At the r²SCAN level, the (321) surface of Zn16SeS15 [I-43m] shows a surface energy of 0.8 J/m².
According to r2SCAN+rVV10, the (102) surface of LiSn3 [I4/mmm] has a surface energy of 0.5 J/m².
According to r2SCAN+rVV10, the (211) surface of ZrAu2Zn [Fm-3m] has a surface energy of 1.7 J/m².